HSE06 hybrid DFT gives axinite-(Fe) (Ca2FeAl2HSi4BO16) a sizes of the largest moments within atomic spheres (Fe) of 3.41 μB.

HSE06 hybrid DFT gives Fe3Cr2Ti(PO4)6 (P1) a sizes of the largest moments within atomic spheres (Fe) of 4.03 μB and a sizes of the largest moments within atomic spheres (Cr) of 3.23 μB.

HSE06 hybrid DFT gives triclinic Co2GeO3 (P-1, triclinic) a sizes of the largest moments within atomic spheres (Co) of 2.54 μB.

HSE06 hybrid DFT gives cubic NaTl2MoF6 (Fm-3m, cubic) a sizes of the largest moments within atomic spheres (Mo) of 1.73 μB.

HSE06 hybrid DFT gives trigonal RbCrMo2O8 (P-3m1, trigonal) a sizes of the largest moments within atomic spheres (Cr) of 2.40 μB.

HSE06 hybrid DFT gives trigonal PbInVCl6 (P312, trigonal) a sizes of the largest moments within atomic spheres (V) of 1.76 μB.

HSE06 hybrid DFT predicts that trigonal RbMnGaF6 (P312, trigonal) has a sizes of the largest moments within atomic spheres (Mn) of 4.29 μB.

HSE06 hybrid DFT predicts that triclinic MnMoO3(SeO3)·H2O (P-1, triclinic) has a sizes of the largest moments within atomic spheres (Mn) of 4.23 μB.

HSE06 hybrid DFT gives cubic Cs2CaMnCl6 (Fm-3m, cubic) a sizes of the largest moments within atomic spheres (Mn) of 4.50 μB.

HSE06 hybrid DFT gives cubic Fr2RbHgF6 (Fm-3m, cubic) a sizes of the largest moments within atomic spheres (Hg) of 0.35 μB and a sizes of the largest moments within atomic spheres (F) of 0.19 μB.

HSE06 hybrid DFT predicts that tetragonal WOI3 (P42/mnm, tetragonal) has a sizes of the largest moments within atomic spheres (W) of 0.40 μB.

HSE06 hybrid DFT predicts that cubic BiTi4S8 (F-43m, cubic) has a sizes of the largest moments within atomic spheres (Ti) of 0.64 μB.

HSE06 hybrid DFT gives trigonal Rb3KFe2O8 (P-3m1, trigonal) a sizes of the largest moments within atomic spheres (Fe) of 1.45 μB.

HSE06 hybrid DFT predicts that triclinic MnV(PO4)2 (P1, triclinic) has a sizes of the largest moments within atomic spheres (Mn) of 4.34 μB and a sizes of the largest moments within atomic spheres (V) of 1.51 μB.

HSE06 hybrid DFT predicts that tetragonal NiIrSbO6 (P42nm, tetragonal) has a sizes of the largest moments within atomic spheres (Ni) of 1.69 μB, a sizes of the largest moments within atomic spheres (Ir) of 0.86 μB and a sizes of the largest moments within atomic spheres (O) of 0.14 μB.

HSE06 hybrid DFT gives Rb4PtP2 (R-3m) a sizes of the largest moments within atomic spheres (Pt) of 0.52 μB and a sizes of the largest moments within atomic spheres (P) of 0.23 μB.